In4NP2As (P1), Ru substituting for In (site 3 of 4), 1 in 16
functional: hybrid DFT (HSE06)
remark: doubtful: it includes the strain energy of another functional's geometry
energy of substitution: 1.98 eV

Ta7NbC8 (P2/m), B substituting for C (site 4 of 4), 1 in 16
functional: DFT-PBEsol
energy of substitution: 0.06 eV

SrAg2GeS3Se (P1, no. 1), Te_S (site 3 of 3), 1/12 substitution
functional: rev-vdW-DF2
remark: doubtful: it includes the strain energy of another functional's geometry
energy of substitution: 0.99 eV

super-Cmcm InSb, Zr_In (site 2 of 2), 1/12 substitution
functional: BEEF-vdW
remark: doubtful: it includes the strain energy of another functional's geometry
energy of substitution: -0.54 eV

LiNbO2 (P63/mmc, no. 194), Sb_Nb, 1/8 substitution
functional: DFT-PBEsol
energy of substitution: 6.18 eV

Ta2NbWSi8 (P2/m, no. 10), Hf_Ta (site 2 of 2), 1/8 substitution
functional: DFT-PBEsol
energy of substitution: 0.39 eV

La2Rh2Pd4B (P4/mmm), In substituting for Pd (13-fold site), 1 in 16
functional: PET-OMat-S (machine-learned potential)
energy of substitution: 1.22 eV

wurtzite-stannite Cu2ZnSnS4, Br_S (site 1 of 3), 1/16 substitution
functional: DFT (r2SCAN)
energy of substitution: 0.78 eV

monoclinic Nb6C5, Bi_Nb (site 2 of 2), 1/18 substitution
functional: DFT (r2SCAN)
energy of substitution: 7.01 eV

Ta2Co3Si (P63/mmc, no. 194), Ga_Si, 1/6 substitution
functional: hybrid DFT (HSE06)
energy of substitution: 1.41 eV

MgCdHg2Se4 (I-42m, no. 121), Ga_Cd, 1/4 substitution
functional: DFT (r2SCAN)
energy of substitution: 0.78 eV

W2MoSe2Te4 (P-6m2, no. 187), Fe_Mo, 1/4 substitution
functional: r2SCAN+rVV10
energy of substitution: 2.43 eV

Cu2CdSnS2Se2 (C2, no. 5), As_Se, 1/8 substitution
functional: MACE-MPA-0 (machine-learned potential)
energy of substitution: 0.88 eV

LaNi2O4 (C2/c, no. 15), Mg_La, 1/4 substitution
functional: DFT-PBEsol
remark: doubtful: it relaxed to a cell whose proportions differ from the given one's by over 8%
energy of substitution: 3.71 eV

Cd2GeAs4 (Pnma, no. 62), Pb_Cd, 1/8 substitution
functional: DFT (r2SCAN)
energy of substitution: 0.82 eV

rock-salt TiC, S_C, 1/27 substitution
functional: DFT (r2SCAN)
energy of substitution: -0.42 eV